Computed values

TaCoAl5 (space group P4/mmm), Ru incorporated on the Co sublattice (RuCo), 1 in 4 by r²SCAN => electronic density of states near the Fermi level (within about 0.4 eV) 0.425 states/eV per atom
Ga5P3As2(010) (space group Imm2), 9.8 Å film by HSE => ionization potential 5.64 eV
Hf2RhAu3(110) (space group P4mm), 7.4 Å film by TM (remark: doubtful: it includes the strain energy of another functional's geometry) => surface energy σ 1.78 J/m²
HfTaSSe3 (space group P3m1), neutral S vacancy defect (VS), 24-atom cell, from the pure elements by r²SCAN (remark: doubtful: it includes the strain energy of another functional's geometry) => defect formation enthalpy ΔH_f 2.68 eV
TiFe4Zn (space group F-43m), neutral Ti-on-Fe antisite, 24-atom cell, from the pure elements by r²SCAN (remark: doubtful) => defect formation enthalpy ΔH_f 0.16 eV
Nb2MoRu4Ag (space group P4/mmm), Cu incorporated on the Ag sublattice (CuAg), 1 in 4 by r²SCAN => electronic density of states near the Fermi level (within about 0.4 eV) 0.721 states/eV per atom
GdPd2Si2 (space group Fmmm) by HSE => magnetic moment 1.43 μB per atom
ZrCuGa(110) (space group F-43m), 8.4 Å film by LDA => electronic density of states near the Fermi level (within about 0.2 eV) 0.668 states/eV per atom
Sr3Cu2Sn7 (space group P2/m), neutral Sr vacancy defect (VSr) (next to 4 Cu and 10 Sn), 24-atom cell, from the pure elements by r²SCAN+D3(BJ)-ATM+SOC (remark: doubtful: it includes the strain energy of another functional's geometry) => defect formation enthalpy ΔH_f 3.21 eV
AgZn2Ga (space group R3m), In incorporated on the Zn sublattice (InZn) (site 1 of 2), 12.5% In by HSE => electronic density of states near the Fermi level (within about 0.4 eV) 0.276 states/eV per atom
Ta4Ir (space group I4/m), (110) surface, 10.1 Å film by r²SCAN => surface energy σ 3.45 J/m²
Ge2Te3 (space group P-31m), two-dimensional (2D) nanosheet, 2 layers by rVV10 => cleavage energy E_cl 0.45 J/m²